{"compound": "Sc₃Ru₄Sb", "space_group": "R3̄m", "method": "SevenNet-0 (machine-learned potential)", "lowest q = 0 optical phonon frequency ν_opt (minus sign if imaginary) [1/cm]": 90.13}
{"compound": "Ti₄IrRh₃As₄", "space_group": "P4̄3m", "method": "DFT-PBEsol", "lowest q = 0 optical phonon frequency ν_opt (minus sign if imaginary) [1/cm]": 121.3, "extraordinary minus ordinary refractive index": 0.000}
{"compound": "Na₂HCl", "space_group": "P4/mmm", "method": "PET-OMAD-S (machine-learned potential)", "lowest q = 0 optical phonon frequency ν_opt (minus sign if imaginary) [1/cm]": -73.24}
{"compound": "PdFe₈Pt₃", "space_group": "P2/m", "method": "DFT-PBEsol", "lowest q = 0 optical phonon frequency ν_opt (minus sign if imaginary) [1/cm]": 59.94}
{"compound": "beta-KrF₂", "system": "pressurized to 8 GPa", "method": "HSE06+D3", "lowest q = 0 optical phonon frequency ν_opt (minus sign if imaginary) [1/cm]": 39.84}
{"compound": "Cu₃AgPd₅", "space_group": "I4̄m2", "method": "PET-OMAD-S (machine-learned potential)", "lowest q = 0 optical phonon frequency ν_opt (minus sign if imaginary) [1/cm]": 51.16}
{"compound": "Mg₃La₃CoPd₂", "space_group": "P6̄2m", "method": "PET-OMat-S (machine-learned potential)", "lowest q = 0 optical phonon frequency ν_opt (minus sign if imaginary) [1/cm]": 73.11}
{"compound": "ScPt₅Pb₂", "space_group": "I4/mmm", "method": "PET-OMAD-S (machine-learned potential)", "lowest q = 0 optical phonon frequency ν_opt (minus sign if imaginary) [1/cm]": 48.05}
{"compound": "CuInSTe", "space_group": "R3m", "method": "DFT-PBEsol", "lowest q = 0 optical phonon frequency ν_opt (minus sign if imaginary) [1/cm]": 36.61}
{"compound": "C₆H₁₂N₄O₈Si", "space_group": "P1̄", "method": "rVV10", "lowest q = 0 optical phonon frequency ν_opt (minus sign if imaginary) [1/cm]": 32.06}
{"compound": "CaAgPb₂", "space_group": "P4/nmm", "method": "PET-MAD-S 1.6 (machine-learned potential)", "lowest q = 0 optical phonon frequency ν_opt (minus sign if imaginary) [1/cm]": 19.84}
{"compound": "ZrTe₃Se", "space_group": "Ama2", "method": "DFT-PBEsol", "lowest q = 0 optical phonon frequency ν_opt (minus sign if imaginary) [1/cm]": 57.75}